Computed values

## adsorption system AlH3(N(CH3)3) on ruthenium (0001)
detailed balance with unit sticking on optB88-vdW//rev-vdW-DF2 results
remark: the same calculation in rev-vdW-DF2 missed its lab check on binding energies
log10(k_des/s⁻¹) at 200 °C: -24.0
log10(k_des/s⁻¹) at 300 °C: -16.8
log10(k_des/s⁻¹) at 400 °C: -11.7

## adsorbed Al(CH3)F2 on Mo(110)
detailed balance with unit sticking on optB88-vdW//rev-vdW-DF2 results
remark: the same calculation in rev-vdW-DF2 missed its lab check on binding energies; some starts fell apart, so it may be short-lived
log10(k_des/s⁻¹) at 200 °C: -2.0
log10(k_des/s⁻¹) at 300 °C: 1.3
log10(k_des/s⁻¹) at 400 °C: 3.5

## H2O adsorbate on γ-phase TiAl(110) with Al termination
detailed balance with unit sticking on optB88-vdW//rev-vdW-DF2 results
remark: the same calculation in rev-vdW-DF2 missed its lab check on binding energies
log10(k_des/s⁻¹) at 200 °C: 9.5
log10(k_des/s⁻¹) at 300 °C: 10.3
log10(k_des/s⁻¹) at 400 °C: 10.9

## cyclo[CH(SiCl3)CHCHCHCH] adsorbed on Si-terminated C49-TiSi2(021) (axes a < c < b)
detailed balance with unit sticking on rev-vdW-DF2 results
remark: this method missed its lab check on binding energies
log10(k_des/s⁻¹) at 200 °C: 7.0
log10(k_des/s⁻¹) at 300 °C: 9.1
log10(k_des/s⁻¹) at 400 °C: 10.5

## atomic Cl adsorbed on Mo/Si-terminated tetragonal MoSi2(110)
detailed balance with unit sticking on r2SCAN+rVV10//rev-vdW-DF2 results
remark: the same calculation in rev-vdW-DF2 missed its lab check on binding energies
log10(k_des/s⁻¹) at 200 °C: -25.4
log10(k_des/s⁻¹) at 300 °C: -18.6
log10(k_des/s⁻¹) at 400 °C: -13.7

## Co(tmeda)Cl2 adsorbed on Co(0001), tmeda: tetramethylethylenediamine
detailed balance with unit sticking on r2SCAN+rVV10//rev-vdW-DF2 results
remark: the same calculation in rev-vdW-DF2 missed its lab check on binding energies; a bond is so stretched that an adsorbate may be little more than its pieces; some starts fell apart, so it may be short-lived
log10(k_des/s⁻¹) at 200 °C: -15.3
log10(k_des/s⁻¹) at 300 °C: -9.3
log10(k_des/s⁻¹) at 400 °C: -5.1

## BH2Cl adsorbed on Rh(211)
detailed balance with unit sticking on rev-vdW-DF2 results
remark: this method missed its lab check on binding energies
log10(k_des/s⁻¹) at 200 °C: -10.0
log10(k_des/s⁻¹) at 300 °C: -5.3
log10(k_des/s⁻¹) at 400 °C: -2.0

## NbCp(CO)4 adsorbed on Si-terminated NbSi2(10-12)
detailed balance with unit sticking on optB88-vdW//rev-vdW-DF2 results
remark: the same calculation in rev-vdW-DF2 missed its lab check on binding energies; some starts fell apart, so it may be short-lived
log10(k_des/s⁻¹) at 200 °C: 4.0
log10(k_des/s⁻¹) at 300 °C: 6.7
log10(k_des/s⁻¹) at 400 °C: 8.6

## CH3C(CH3)NH/CoSi(100) with mixed Co/Si termination
detailed balance with unit sticking on r2SCAN+rVV10//rev-vdW-DF2 results
remark: the same calculation in rev-vdW-DF2 missed its lab check on binding energies; the slab's lower magnetic state isn't used
log10(k_des/s⁻¹) at 200 °C: -1.5
log10(k_des/s⁻¹) at 300 °C: 2.0
log10(k_des/s⁻¹) at 400 °C: 4.4

## CH3OH/CoSi2(110) with mixed Co/Si termination
detailed balance with unit sticking on optB88-vdW//rev-vdW-DF2 results
remark: the same calculation in rev-vdW-DF2 missed its lab check on binding energies
log10(k_des/s⁻¹) at 200 °C: 9.3
log10(k_des/s⁻¹) at 300 °C: 10.4
log10(k_des/s⁻¹) at 400 °C: 11.2

## CH3NCH2 adsorbed on Mo/N-terminated β-Mo2N(001)
detailed balance with unit sticking on rev-vdW-DF2 results
remark: this method missed its lab check on binding energies
log10(k_des/s⁻¹) at 200 °C: -8.4
log10(k_des/s⁻¹) at 300 °C: -3.8
log10(k_des/s⁻¹) at 400 °C: -0.6

## C2H6 surface species on an Al3Ta(110) slab with aluminum termination
detailed balance with unit sticking on rev-vdW-DF2 results
remark: this method missed its lab check on binding energies
log10(k_des/s⁻¹) at 200 °C: 12.0
log10(k_des/s⁻¹) at 300 °C: 12.2
log10(k_des/s⁻¹) at 400 °C: 12.3

## SiF2 adsorbed on Si-terminated Mo5Si3(110)
detailed balance with unit sticking on r2SCAN+rVV10//rev-vdW-DF2 results
remark: the same calculation in rev-vdW-DF2 missed its lab check on binding energies
log10(k_des/s⁻¹) at 200 °C: -10.0
log10(k_des/s⁻¹) at 300 °C: -5.4
log10(k_des/s⁻¹) at 400 °C: -2.2

## AlClI2 adsorbed on Al-terminated Al3Ti(110)
detailed balance with unit sticking on optB88-vdW//rev-vdW-DF2 results
remark: the same calculation in rev-vdW-DF2 missed its lab check on binding energies; some starts fell apart, so it may be short-lived
log10(k_des/s⁻¹) at 200 °C: -6.1
log10(k_des/s⁻¹) at 300 °C: -2.1
log10(k_des/s⁻¹) at 400 °C: 0.8

## Ru(acac)3 adsorbed on Ru/Si-terminated CsCl-type RuSi(110), acac: acetylacetonate
detailed balance with unit sticking on optB88-vdW//rev-vdW-DF2 results
remark: the same calculation in rev-vdW-DF2 missed its lab check on binding energies
log10(k_des/s⁻¹) at 200 °C: 9.3
log10(k_des/s⁻¹) at 300 °C: 11.7
log10(k_des/s⁻¹) at 400 °C: 13.4

## atomic Cl adsorbed on Si-terminated PtSi(011) (axes b < a < c)
detailed balance with unit sticking on rev-vdW-DF2 results
remark: this method missed its lab check on binding energies
log10(k_des/s⁻¹) at 200 °C: -26.0
log10(k_des/s⁻¹) at 300 °C: -19.0
log10(k_des/s⁻¹) at 400 °C: -14.1